According to PBEsol, the zinc bismuth oxide ZnBi2O4 (space group C2/m) has a reciprocal of the direction-averaged inverse hole effective mass of 1.107 m₀.

At the WC level, the manganese carbide Mn2C (space group Pnnm) shows a mean density of states in a window of roughly ±0.2 eV centred on EF of 1.242 states/eV per atom, a degree of spin polarisation around EF of 40.39 %, a largest atomic spin magnetic moment of 1.414 μB, a magnetocrystalline anisotropy energy (MAE, easy axis positive) of -0.094 meV atom⁻¹, a Ku of -1.609 MJ/m³ and an orbital moment of the most magnetic element of 0.015 μB.